First-principles data

r2SCAN run on tetragonal In4Rh5Ti in P4/mmm finished: 400–700 nm absorption cross section per volume of a sphere in water in the small-particle limit = 15 μm²/μm³, 700–1350 nm absorption cross section per volume of a sphere in water in the small-particle limit = 5.5 μm²/μm³
r2SCAN run on orthorhombic MnPt2Si in Cmcm finished: 400–700 nm absorption cross section per volume of a sphere in water in the small-particle limit = 13 μm²/μm³, 700–1350 nm absorption cross section per volume of a sphere in water in the small-particle limit = 6.3 μm²/μm³
r2SCAN run on ZrZn2Ge in I4/mmm finished: 400–700 nm absorption cross section per volume of a sphere in water in the small-particle limit = 11 μm²/μm³, 700–1350 nm absorption cross section per volume of a sphere in water in the small-particle limit = 4.2 μm²/μm³
r2SCAN run on cubic AgPdPtSb in F-43m finished: 400–700 nm absorption cross section per volume of a sphere in water in the small-particle limit = 17 μm²/μm³, 700–1350 nm absorption cross section per volume of a sphere in water in the small-particle limit = 8.2 μm²/μm³
r2SCAN run on SrAg4In8 in I4/mmm finished: 400–700 nm absorption cross section per volume of a sphere in water in the small-particle limit = 9.2 μm²/μm³, 700–1350 nm absorption cross section per volume of a sphere in water in the small-particle limit = 2.2 μm²/μm³
r2SCAN run on trigonal Ba2Ga2Sr in P-3m1 finished: 400–700 nm absorption cross section per volume of a sphere in water in the small-particle limit = 33 μm²/μm³, 700–1350 nm absorption cross section per volume of a sphere in water in the small-particle limit = 5.8 μm²/μm³
r2SCAN run on RhIr4 in R-3m finished: 400–700 nm absorption cross section per volume of a sphere in water in the small-particle limit = 6.7 μm²/μm³, 700–1350 nm absorption cross section per volume of a sphere in water in the small-particle limit = 1.8 μm²/μm³
r2SCAN run on orthorhombic Mg2Rh3Zn in Cmmm finished: 400–700 nm absorption cross section per volume of a sphere in water in the small-particle limit = 24 μm²/μm³, 700–1350 nm absorption cross section per volume of a sphere in water in the small-particle limit = 5.3 μm²/μm³
r2SCAN run on monoclinic Ga5La4Ni2 in P2/m finished: 400–700 nm absorption cross section per volume of a sphere in water in the small-particle limit = 17 μm²/μm³, 700–1350 nm absorption cross section per volume of a sphere in water in the small-particle limit = 5.4 μm²/μm³
r2SCAN run on LaRh2Ga3 in Cmcm finished: 400–700 nm absorption cross section per volume of a sphere in water in the small-particle limit = 20 μm²/μm³, 700–1350 nm absorption cross section per volume of a sphere in water in the small-particle limit = 5.2 μm²/μm³
r2SCAN run on hexagonal Hf5Sn3 in P63/mcm finished: 400–700 nm absorption cross section per volume of a sphere in water in the small-particle limit = 14 μm²/μm³, 700–1350 nm absorption cross section per volume of a sphere in water in the small-particle limit = 4.9 μm²/μm³
r2SCAN run on tetragonal LaMg4Si2 in P42/mnm finished: 400–700 nm absorption cross section per volume of a sphere in water in the small-particle limit = 15 μm²/μm³, 700–1350 nm absorption cross section per volume of a sphere in water in the small-particle limit = 5.8 μm²/μm³